Computed values

With a mean-field microkinetic model on r²SCAN+rVV10//rev-vdW-DF2 (worse than guessing on published processes), we obtain for the (MeCp)Ir(CHD)–purge–N2H4–purge sequence for thermal ALD of Ir on Ir(211) (doses: 10 Pa for 2 s then 100 Pa for 10 s, with 5 s purges, chd: 1,3-cyclohexadiene) (remark: this model missed its lab check; every site acts as a step edge in the model; the precursor already loosens a ligand as it lands; the model has no sink for the precursor's carbon, so any that stays limits growth; unlimited, CVD-like growth from an endless supply of gas, with solid C favoured; may be a numerical spike) a net Ir deposition per ALD cycle at 200 °C of 0.33 atoms/nm².